Calculated properties

- RuAl(110) / TiN(111) (N-terminated) coincidence interface containing interstitial H, one solute atom per 1.64 nm², matched at 13:21 surface cells, rotated by 11.3°, TiN strained by 1.7% and -1.2%: r2SCAN meta-GGA (remark: not checked against measurements; an idealized interface, with no sites tried inside the TiN) most negative segregation energy from an interstitial site in bulk RuAl (negative if segregation is favoured) -0.26 eV
- bare W(110), reaction [C2H3O2]* + Mo(C6H6)2 → [C2H3O2]Mo(C6H6)* + C6H6 at a full inhibitor layer of acetic acid (bound by AcOH → C2H3O2* + ½ H2; 7.4 per nm²), 1.48 nm² cell: r²SCAN+rVV10 (remark: not checked against measurements; a lower path may exist; from a constrained structure, not a true saddle) activation energy Ea referenced to the adsorbed state 2.60 eV